Simulation summary

crystal & space group & system & method & remark & result & lab value \\
\hline
Ge19 In4 K4 & P$\bar{4}$3n, no. 218 & - & r2SCAN meta-GGA & - & shear modulus 35 GPa; modulus of elasticity in tension 85 GPa & - \\
B3 C9 Li4 & Amm2, no. 38 & - & r2SCAN meta-GGA & - & net magnetization 0.00 Bohr magnetons per atom & - \\
In3 Li2 Sn3(110) & Imm2, no. 44 & - & r2SCAN meta-GGA & - & vacuum work function 3.80 eV & - \\
K1 Na1 S2 Sb2 Se2(100) & P1, no. 1 & - & r2SCAN+rVV10 & may be polar & surface energy per unit area 0.26 J/m2 & - \\
Au1 Bi1 In1 Pt1 & P2$_1$/m, no. 11 & - & r2SCAN, intrinsic part, bands filled at 300 K & - & SHC for spin along the spin-current direction (r2SCAN) 207 ħ/e S/cm; spin Hall conductivity (r2SCAN) 291 ħ/e S/cm & - \\
D03 Ta3W & Fm-3m & (110) surface & r2SCAN meta-GGA & - & vacuum work function 4.83 eV & - \\
Zn3BeSe4 & I-42m & - & r2SCAN+rVV10 & - & density 5.16 g/cm^3; energy above the convex hull of competing phases 9 meV atom⁻¹; atomization energy per atom 3.32 eV/atom & - \\
rocksalt thorium mononitride & - & wavelength: 633, thickness: 10 & r2SCAN meta-GGA & - & reflectivity difference ΔR between polarisations at λ = 633 nm 0 points & - \\
O5 Se1 W1 & P2$_1$/m, no. 11 & - & r2SCAN, of the electrons alone, at long wavelengths & - & Δn 0.235; RI 2.066 & - \\
Hf2 N4 Nb1 Ti1 & I$\bar{4}$m2, no. 119 & - & r2SCAN meta-GGA & - & volume 10.9 Å^3/atom & - \\
L10 MnGa & P4/mmm, no. 123 & - & r2SCAN meta-GGA & - & largest atom-resolved magnetic moment 3.45 Bohr magnetons; magnetisation μ$_{0M}$ 0.00 T; magnitude of the spin polarisation of the Fermi-level density of states 0.00 %; energy of the lowest non-ferromagnetic order relative to the ferromagnetic state -75 meV per magnetic atom & MnGa (L1_0, P4/mmm): saturation magnetisation = 0.78 T \\
LaIrO3 & Cmcm & - & r2SCAN meta-GGA & - & net magnetization 0.00 Bohr magnetons per atom & - \\
Ir1 Na1 O2(0001) & R$\bar{3}$m, no. 166 & - & r2SCAN meta-GGA & - & vacuum work function 1.90 eV & - \\
CaSn4Te5 & I4/m & (001) surface & r2SCAN+rVV10 & - & surface energy per unit area 0.33 J/m2 & - \\
Al3 In2 Sb5 & I$\bar{4}$m2, no. 119 & - & r2SCAN+rVV10 & - & bulk modulus K 53 GPa & - \\
Au1 Na2 P1 & Cmcm, no. 63 & - & r2SCAN meta-GGA & - & E$_{form}$ -0.57 eV/atom & - \\
Ir1 O4 Ta1 & P2$_1$2$_1$2, no. 18 & - & r2SCANh & - & computed band gap 2.48 eV & - \\
O6 Rh2 W1 & P4$_2$/mnm, no. 136 & temperature: 300 & Boltzmann equation in PET-MAD, on a structure that the potential relaxed and DFT didn't & - & average lattice thermal conductivity at 300 K from the Boltzmann transport equation with a machine-learned potential 21.63 W/(m·K); largest principal value of the lattice thermal conductivity tensor at 300 K (machine learning interatomic potential, phonon BTE) 23.43 W/(m·K); lowest directional lattice thermal conductivity at 300 K from the Boltzmann transport equation with a machine-learning interatomic potential 18.03 W/(m·K); max/min LTC anisotropy at 300 K (MLIP-BTE) 1.30; mean phonon thermal conductivity κ$_{ph}$ at 300 K for isotopically pure material (Boltzmann transport, machine-learned force field) 21.77 W/(m·K); mean relative phonon linewidth at 300 K (BTE, machine-learning potential) 0.90 % & - \\
Hf2 K1 N4 Y1 & R$\bar{3}$m, no. 166 & temperature: 300 & Boltzmann equation in the hybrid HSE06 & - & average κ$_L$ at 300 K (HSE06, BTE) 14.30 W/(m·K); smallest eigenvalue of the HSE06 κ$_l$ tensor at 300 K 4.26 W/(m·K); κ$_{lat}$ anisotropy (most conductive over least conductive direction) at T = 300 K in HSE06 4.5; average frequency-normalised phonon broadening at 300 K at the HSE06 level 1.2 %; relative coherence contribution to the lattice thermal conductivity at 300 K (BTE, HSE06) 1.35 % & - \\
Co5Ge2B & I4/mcm & (211) surface & r2SCAN meta-GGA & - & surface energy per unit area 1.64 J/m2 & - \\
LiSb3O8 & P21/c & - & HSE06 hybrid DFT & - & computed smallest direct gap 3.18 eV & - \\
N32 Ti1 Zn16 Zr15 & P1, no. 1 & - & r2SCAN meta-GGA & - & maximum thickness-mode coupling k_t² for longitudinal bulk acoustic waves 39.0 %; maximum longitudinal piezoelectric coefficient d$_{33}$ 199.4 pC/N; maximum longitudinal piezoelectric constant e$_{33}$ 3.49 C/m2; largest thin-film transverse piezoelectric coefficient e31,f 5.45 C/m2; g$_{33}$,max 215.8 mV m/N; maximum piezoelectric energy-harvesting FOM (e$_{31}$,f)²/(ε_0ε_r) 73.7 GPa & - \\
Ni1 Y2 Zn1(331) & Fm$\bar{3}$m, no. 225 & ISPIN = 1 & r2SCAN meta-GGA & - & surface energy per unit area 1.18 J/m2 & - \\
lithium tetrafluoroborate (LiBF$_4$) & Cmcm, no. 63 & (001)-oriented surface & r2SCAN+rVV10 & - & surface energy per unit area 0.44 J/m2 & - \\